Compound & Symmetry & Functional & Remark & Computed E_gap [eV] \\
\hline
Pd3V2S8 & Pbam, no. 55 & DFT-HSE06 & - & 1.04 \\
BaMgO2 & P4/nmm, no. 129 & GW (G₀W₀@r2SCAN) & - & 5.02 \\
Cm2TeS2 & P-3m1, no. 164 & DFT-HSE06 & - & 2.41 \\
FePaSi2O8 & I-4m2, no. 119 & DFT-HSE06 & - & 3.37 \\
Y6CuS5 & C2/m, no. 12 & DFT-r2SCAN & - & 0.00 \\
BaZn3F9 & P6/mmm, no. 191 & DFT-HSE06 & - & 0.00 \\
K2NaMoF6 & Fm-3m & r2SCAN+U & - & 4.31 \\
PbTeF6 & P21/c, no. 14 & DFT-HSE06 & - & 6.05 \\
NiScF6 & R-3 & DFT-HSE06 & - & 3.57 \\
Ba2AgAtO6 & R-3, no. 148 & DFT-r2SCAN & - & 0.00 \\
TmBi2O4Br & P4/mmm, no. 123 & DFT-r2SCAN & 4f levels left out & 1.88 \\
KSr2NpO5 & Immm, no. 71 & DFT-HSE06 & - & 3.25 \\